First-principles data

Crystal, Space group, System, Method, Remark, Result
BSb, -, two-dimensional crystal, PBE, without LO-TO splitting, highest Γ-point phonon frequency 703 1/cm
Na₂La₂Si₃O₁₀, "I4/mmm, No. 139", -, r2SCAN, -, ΔEf -2.95 eV per atom